| Crystal | Case | Method | Remark | Result |
|---|---|---|---|---|
| bare Ru(0001) | reaction Hf(NEtMe)4 → C12H31HfN4* + H* (by C-H scission; Hf(NEtMe)4 = tetrakis(ethylmethylamido)hafnium) at a full inhibitor layer of trimethoxy(propyl)silane (bound by Si(nPr)(OMe)3 → SiC6H15O3* + ½ H2; 1.9 per nm²), less one molecule per cell,, 1.57 nm² cell | r²SCAN+rVV10 | not checked against measurements | transition-state energy (relative to the separated reactants) -1.40 eV; activation barrier (from the adsorbed state) 0.90 eV; shift of the transition-state energy by the inhibitor (inhibited less uninhibited surface, each at its best site) 2.06 eV; reaction energy (from the separated reactants to the adsorbed products) -2.24 eV |
| methylated amorphous SiO2 as a model for SiOCH, with 2.8 Si–CH3 nm⁻² and 1.4 OH nm⁻² | reaction [C2H3O2]* + Hf(NMe2)4 → NMe2* + [C2H3O2]Hf(NMe2)3 (Hf(NMe2)4 = tetrakis(dimethylamido)hafnium) at a full inhibitor layer of acetic acid (bound by AcOH + OH* → C2H3O2* + H2O; 0.7 per nm²), A = 1.45 nm² per cell | rev-vdW-DF2//r²SCAN+rVV10 | not checked against measurements; a higher saddle may lie on the way; an unconfirmed saddle; one patch of a glass that a learned potential made; the slab may have a lower form | transition-state energy (relative to the separated reactants) 0.45 eV; activation barrier (from the adsorbed state) 1.17 eV |
| amorphous Al2O3 with 7.2 OH per nm² | reaction [C2H5O]* + Ru(tmm)(CO)3 → [C2H5O]Ru(tmm)(CO)2* + CO (Ru(tmm)(CO)3 = tricarbonyl(trimethylenemethane)ruthenium) at a full inhibitor layer of ethanol (bound by EtOH + OH* → C2H5O* + H2O; 5.4 per nm²), 1.11 nm² cell | r²SCAN+rVV10 | not checked against measurements; one patch of a glass that a learned potential made; the slab has a lower form | transition-state energy (relative to the separated reactants) 1.58 eV; activation barrier (from the adsorbed state) 2.15 eV; reaction energy (from the separated reactants to the adsorbed products) 1.44 eV; reaction energy (from the separated reactants to the separated products) 1.46 eV |
| bare TiN(100) | reaction [C4H9S]* + Ru(chd)(CO)3 → [C4H9S]Ru(chd)(CO)2* + CO (Ru(chd)(CO)3 = tricarbonyl(1,3-cyclohexadiene)ruthenium) at a full inhibitor layer of butanethiol (bound by BuSH → C4H9S* + ½ H2; 5.6 per nm²), 1.78 nm² cell | rev-vdW-DF2//r²SCAN+rVV10 | not checked against measurements; from a constrained structure, not a true saddle; the reference layer relaxed to a lower form | transition-state energy (relative to the separated reactants) 5.62 eV |
| amorphous HfO2 film surface with an areal OH density of 6.7/nm² | reaction O-H* + Hf(OtBu)4 → O-Hf(OtBu)3* + tBuOH (Hf(OtBu)4 = tetrakis(tert-butoxo)hafnium) at a full inhibitor layer of aniline (bound by aniline + OH* → C6H6N* + H2O; 4.2 per nm²), A = 1.19 nm² per cell | ωB97M-V//r²SCAN+rVV10 | not checked against measurements; a surface atom is drawn up, over an unknown barrier; an unconfirmed saddle; one patch of a glass that a learned potential made | transition-state energy (relative to the separated reactants) 1.16 eV; shift of the transition-state energy by the inhibitor (inhibited less uninhibited surface, each at its best site) 3.29 eV |
| amorphous Si3N4 film surface with NH2 and NH site densities of 4.3 and 4.3 nm⁻², respectively | reaction N-H* + Hf(NO3)4 → N-Hf(NO3)3* + HNO3 at a full inhibitor layer of acetylacetone (enol) (bound by Hacac + NH2* → C5H7O2* + NH3; 3.4 per nm²), A = 1.16 nm² per cell | rev-vdW-DF2//r²SCAN+rVV10 | not checked against measurements; from a constrained structure, not a true saddle; its edge-sharing tetrahedra may be unusually reactive; one patch of a glass that a learned potential made; the slab has a lower form | transition-state energy (relative to the separated reactants) 3.94 eV; activation barrier (from the adsorbed state) 5.39 eV; shift of the transition-state energy by the inhibitor (inhibited less uninhibited surface, each at its best site) 4.51 eV |
| hydrogenated amorphous silicon nitride (SiN:H) with 20% H (modelled as Si44N62H26) | reaction Si-H + H2S → Si-SH + H2 of one molecule with one Si-H bond, lowest found in a search over such bonds | r²SCAN on r²SCAN+rVV10 geometries | barely checked against measurements; the glass is a bond-switching model; probably about 0.2 eV too low, to judge by coupled cluster on molecules | transition-state energy (relative to the free gas and the empty glass) 1.43 eV |
| Cu(111) (clean surface) | reaction Hf(NMe2)4 → C8H23HfN4* + H* (by C-H scission; Hf(NMe2)4 = tetrakis(dimethylamido)hafnium) at a full inhibitor layer of butanethiol (bound by BuSH → C4H9S* + ½ H2; 6.1 per nm²), A = 1.48 nm² per cell | r²SCAN+rVV10 | not checked against measurements; a surface atom is drawn up, over an unknown barrier; from a constrained structure, not a true saddle | transition-state energy (relative to the separated reactants) 3.42 eV; activation barrier (from the adsorbed state) 3.89 eV |
| bare W(110) | reaction Hf(NMe2)4 → C8H23HfN4* + H* (by C-H scission; Hf(NMe2)4 = tetrakis(dimethylamido)hafnium) at a full inhibitor layer of (diethylamino)trimethylsilane (bound by SiMe3(NEt2) → SiC7H18N* + ½ H2; 2.0 per nm²), 1.48 nm² cell | rev-vdW-DF2//r²SCAN+rVV10 | not checked against measurements; an unconfirmed saddle; the inhibitors move aside, over an unknown barrier | transition-state energy (relative to the separated reactants) 0.82 eV; shift of the transition-state energy by the inhibitor (inhibited less uninhibited surface, each at its best site) 3.86 eV |
| amorphous As2Se3 | reaction As-As + H2O → As-OH + H-As of one molecule with one As-As bond, at one 2.55 Å bond picked as typical, with the attacked As bonded to 2 Se and 1 As, and the leaving As to 2 Se and 1 As at angles of 101° and 103° to the bond | rev-vdW-DF2 on r²SCAN+rVV10 geometries | barely checked against measurements; a learned potential made the glass; probably about 0.2 eV too low, to judge by coupled cluster on molecules; the attacked bond doesn't fully break | transition-state energy (relative to the free gas and the empty glass) 1.67 eV; activation barrier (from the molecule's lowest state beside the bond) 2.28 eV |
| bare C54-TiSi2(001) | reaction Ru(chd)(CO)3 → Ru(chd)(CO)2* + CO* (with further changes of bonds; Ru(chd)(CO)3 = tricarbonyl(1,3-cyclohexadiene)ruthenium), 1.57 nm² cell | optB88-vdW//r²SCAN+rVV10 | r2SCAN+rVV10 missed its lab check on barriers; other bonds change too; the slab has a lower form | transition-state energy (relative to the separated reactants) -2.18 eV |
| Mo(110) (clean surface) | reaction [C2H5S]* + Mo(CO)6 → [C2H5S]Mo(CO)5* + CO at a full inhibitor layer of ethanethiol (bound by EtSH → C2H5S* + ½ H2; 5.9 per nm²), A = 1.54 nm² per cell | optB88-vdW//r²SCAN+rVV10 | not checked against measurements; from a constrained structure, not a true saddle | transition-state energy (relative to the separated reactants) 3.64 eV; activation barrier (from the adsorbed state) 4.21 eV |